Computed values

CuAsSe (Pnma); r²SCAN+rVV10; magnetic moment: 0.00 μ_B/atom
triclinic CaGe₂O₅; HSE06 hybrid DFT; magnetic moment: 0.00 μ_B/atom
Ba₃PtO₄ (C2/m); HSEsol; magnetic moment: 0.00 μ_B/atom
ZnBeF₄ (Cmcm); r2SCAN meta-GGA; magnetic moment: 0.00 μ_B/atom
NaPd3AsP5 (C2/c); r2SCAN meta-GGA; magnetic moment: 0.00 μ_B/atom
Ba₂ZnO₂Te (P4/mmm); HSE06 hybrid DFT; magnetic moment: 0.00 μ_B/atom
BiW2Se2S2BrCl2 (P1); r2SCAN meta-GGA; magnetic moment: 0.00 μ_B/atom
Ba₂TiSnO₆ (Fm3̄m); r2SCAN meta-GGA; magnetic moment: 0.00 μ_B/atom
Nb₁₁WB₁₂ (Pm); r2SCAN meta-GGA; magnetic moment: 0.00 μ_B/atom
CsSi₂₅As₃ (P3m1); r2SCAN meta-GGA; magnetic moment: 0.00 μ_B/atom
Zr₃Mo₂Si₃C (P6₃/mcm); r2SCAN meta-GGA; magnetic moment: 0.00 μ_B/atom
KBa₇Ni₉Ru₃Zn₄GeAs₁₅ (Pmm2); r2SCAN meta-GGA; magnetic moment: 0.01 μ_B/atom
AlRhF₆ (Fm3̄m); r2SCAN meta-GGA; magnetic moment: 0.00 μ_B/atom
NaPd₂Si₂ (I4/mmm); r2SCAN meta-GGA; magnetic moment: 0.00 μ_B/atom
GaSn4I6Br3Cl4 (P-3); HSE06+D3; magnetic moment: 0.00 μ_B/atom
Zr2Ni3Si (P63/mmc); r2SCAN meta-GGA; magnetic moment: 0.00 μ_B/atom
Hf₂AsN₂ (C2/m); HSEsol; magnetic moment: 0.00 μ_B/atom
MgV₂O₆ (P3̄); r2SCAN meta-GGA; magnetic moment: 0.00 μ_B/atom
Cu₂In₂Sn (I4/mmm); r2SCAN meta-GGA; magnetic moment: 0.00 μ_B/atom
ordered Cs₂Li₂CuGaSe₂.₅S₁.₅ (P2); r2SCAN meta-GGA; magnetic moment: 0.00 μ_B/atom
ZnV3O8 (C2/m); r²SCAN+U (remark: the magnetic order is undecided); magnetic moment: 0.08 μ_B/atom
KNi₁₂Be₈CdAs₄ (Pmmm); r2SCAN meta-GGA; magnetic moment: 0.00 μ_B/atom
GaAlO₃ (R3̄); HSE06+D3; magnetic moment: 0.00 μ_B/atom
Ti₃AlB₃Sb (P6̄m2); r2SCAN meta-GGA; magnetic moment: 0.00 μ_B/atom
ScGe (P6̄2m); r2SCAN meta-GGA; magnetic moment: 0.00 μ_B/atom
Zn₂₄Se₆S₁₇ (I4̄m2); r2SCAN meta-GGA; magnetic moment: 0.00 μ_B/atom
antifluorite Mg₂Sn (Fm3̄m); r²SCAN+rVV10; magnetic moment: 0.00 μ_B/atom
Al₃H₄F₅ (C2/c); HSE06 hybrid DFT; magnetic moment: 0.00 μ_B/atom
CsGdRu₄Si₂As₂ (P4/mmm); r2SCAN meta-GGA (remark: the magnetic order is undecided); magnetic moment: 0.71 μ_B/atom
Pd₄V₃Mo₄N₅ (P6̄m2); r2SCAN meta-GGA; magnetic moment: 0.00 μ_B/atom
GdSb₁₂As₁₀PTe₃₆ (Cm); r²SCAN+rVV10 (remark: the magnetic order is undecided); magnetic moment: 0.12 μ_B/atom
HfNb₂C₂ (P3̄m1); r2SCAN meta-GGA; magnetic moment: 0.00 μ_B/atom